formula & space group & system & method & remark & result \\
\hline
orthorhombic ordered Cs2Te0.5S2.5 & Pmc2_1, orthorhombic & - & r2SCAN+rVV10 & - & calculated band gap 1.4 eV \\
orthorhombic NaSi2P3 & Cmc2_1, orthorhombic & - & DD-r2SCANH & - & calculated band gap 2.2 eV \\
SbOCl & C2/m & - & HSE06+D3 & - & calculated band gap 3.5 eV \\
anti-Th3P4-type La4Sb3 & - & - & a learned potential, Reuss's bound at 300 K, on a structure that the potential relaxed and DFT didn't & - & Reuss bulk modulus at 300 K by a learned potential 61.6 GPa \\
CdSnS3 & R-3 & - & r2SCAN+rVV10 & - & formation energy -0.6 eV per atom \\
Tl4SrV2O8 & I41/a & - & r2SCAN+rVV10 & - & volume 19 Å³ per atom \\
rhombohedral Ba2BiSbO6 & R-3, rhombohedral & - & a calculation of effective masses (r2SCAN on HSE06's structure, without spin-orbit coupling) & - & hole mass in the lightest direction 0.81 mₑ; hole mass in the heaviest direction 0.83 mₑ; holes' distance to the next band at their edge 1.18 eV; electrons' least distance to the next band, among the states near their edge 2.23 eV; holes' least distance to the next band, among the states near their edge 1.09 eV \\
cubic NaBaScH6 & F-43m, cubic & - & r2SCAN & - & highest vibration at Γ, without the longitudinal shift 1423 cm⁻¹ \\
Zr & P63/mmc & - & r2SCAN & - & net magnetic moment 0.0 μB per atom \\
KTaSeF4 & Cmc21 & - & r2SCAN+rVV10 & - & net magnetic moment 0.0 μB per atom \\
monoclinic K4OCl2 & C2/m, monoclinic & - & r2SCAN & - & density 2.17 g/cm³; energy above competing phases 27 meV/atom \\
hexagonal TiPtGa & P6_3/mmc, hexagonal & - & r2SCAN & - & volume 15 Å³ per atom \\
orthorhombic YCoC2 & Amm2, orthorhombic & - & r2SCAN & - & formation energy -0.4 eV per atom \\
orthorhombic Cs3IO5 & Cmcm, orthorhombic & - & HSE06 & - & volume 23 Å³ per atom \\
trigonal SrMg5SbAs3 & P3m1, trigonal & - & r2SCAN+rVV10 & - & net magnetic moment 0.0 μB per atom \\
rhombohedral YbTiN2 & R-3m, rhombohedral & - & PBEsol with Hubbard-I f levels & - & calculated gap in the Hubbard-I limit, where it is zero or a 4f level sets it 0.0 eV \\
LiPd3H4 & Pm-3m & - & PET-OMAD, quasi-harmonic to first order, on a structure that the potential relaxed and DFT didn't & - & mean linear thermal expansion at 300 K by a learned potential 13.8 10⁻⁶/K; mean linear thermal expansion from 300 to 1000 K by a learned potential 17.3 10⁻⁶/K; mean Grüneisen parameter at 300 K by a learned potential 1.90; thermal pressure coefficient at 300 K by a learned potential 6.49 MPa/K; thermal expansion along a at 300 K by a learned potential 13.8 10⁻⁶/K; thermal expansion along b at 300 K by a learned potential 13.8 10⁻⁶/K \\
orthorhombic HoPd5Ge3 & Amm2, orthorhombic & - & a learned potential, quasi-harmonic to first order, on a structure that the potential relaxed and DFT didn't & - & mean linear thermal expansion at 300 K by a learned potential 13.3 10⁻⁶/K; mean Grüneisen parameter at 300 K by a learned potential 2.43; thermal pressure coefficient at 300 K by a learned potential 6.00 MPa/K; thermal expansion along a at 300 K by a learned potential 29.3 10⁻⁶/K; thermal expansion along b at 300 K by a learned potential 15.5 10⁻⁶/K; thermal expansion along c at 300 K by a learned potential -4.8 10⁻⁶/K \\
Nb2SnC MAX phase & P63/mmc & - & r2SCAN & - & volume 16 Å³ per atom \\
tetragonal BaMg3TiN4 & I4_1/a, tetragonal & - & r2SCAN & - & density 4.15 g/cm³; energy above competing phases -44 meV/atom; cohesive energy 4.68 eV/atom \\
tetragonal PbSn2SeS2 & I4/mmm, tetragonal & - & r2SCAN+rVV10 & - & net magnetic moment 0.0 μB per atom \\
cubic AgMgF3 & - & - & HSE06 & without LO-TO splitting & highest zone-center phonon frequency 500 cm⁻¹ \\
K2PdH2 & I4/mmm & - & r2SCAN & - & density 3.00 g/cm³; energy above competing phases -28 meV/atom; cohesive energy 2.41 eV/atom \\
Rb2H(OH) & Cm & gap: HSE06, wavelength: 589, thickness: 500 & r2SCAN+rVV10 with independent particles and HSE06's gap, where absorption reaches 1 per μm & by direct transitions alone, 0.02 eV above the indirect gap & photon energy at which absorption reaches 1 per μm 4.80 eV \\